Computed values

fluorinated monoclinic HfO₂(-111) surface (18.3 F/nm²), surface Hf atom (bonded to 3 O and 4 F, and to I of the adsorbate; 2.3 Å below the adsorbate-free surface's top heavy atom) beside intact adsorbed HfI4, coverage = 0.76/nm2; r2SCAN on r2SCAN+rVV10 geometries (remark: the surface is metastable, as it has a lower form; at best metastable, as a reacted form is lower; a bond of the surface opens; less sure, as electrons probably drifted into a level that the hole pulls down); Hf Bader charge (core-hole state, incl. hole charge) 2.63 e